{"formula": "thermal atomic layer deposition of TiSi₂ on the Si-terminated (021) surface of C49-phase TiSi₂ (lattice parameters a < c < b) using TiCl₄ followed by Si₃H₈", "case": "doses: 10 Pa for 2 s then 100 Pa for 10 s, with 5 s purges", "xc": "a mean-field microkinetic model on RPBE//rev-vdW-DF2 (worse than guessing on published processes)", "remark": "this model missed its lab check; some by-products' volatility is assumed; no growth of TiSi2; that may be false, as this functional puts deposition too far uphill", "net areal density of Si atoms added per cycle at 400 °C [atoms/nm²]": 0.00, "net areal density of Ti atoms added per cycle at 400 °C [atoms/nm²]": 0.00}
{"formula": "thermal atomic layer deposition of WSi₂ from W(CH₃)₆ followed by SiH₂I₂ on the Si-terminated (112) surface of tetragonal WSi₂", "case": "doses: 10 Pa for 2 s then 100 Pa for 10 s, with 5 s purges", "xc": "a mean-field microkinetic model on optB88-vdW//rev-vdW-DF2 (worse than guessing on published processes)", "remark": "this model missed its lab check; growth from the precursor alone may be false; the model has no sink for the precursor's carbon, so any that stays limits growth; some by-products' volatility is assumed; saturation is unsure, as dense layers rebuild the surface; self-limited growth, with solid C favoured; the precursor alone deposits more if its residues can form a compound", "net areal density of Si atoms added per cycle at 400 °C [atoms/nm²]": 1.9, "net areal density of W atoms added per cycle at 400 °C [atoms/nm²]": 0.95}
{"formula": "TaSi₂ deposited by thermal ALD on Si-terminated TaSi₂(10-12) with sequential exposures to CpTa(CO)4 and then SiH₃Cl", "case": "doses: 10 Pa for 2 s then 100 Pa for 10 s, with 5 s purges", "xc": "a mean-field microkinetic model on r2SCAN+rVV10//rev-vdW-DF2 (worse than guessing on published processes)", "remark": "this model missed its lab check; the model has no sink for the precursor's carbon, so any that stays limits growth; saturation is unsure, as dense layers rebuild the surface; no growth of TaSi2, with solid SiC favoured; that may be false, as this functional puts deposition too far uphill", "net areal density of Si atoms added per cycle at 400 °C [atoms/nm²]": 0.00, "net areal density of Ta atoms added per cycle at 400 °C [atoms/nm²]": 0.00}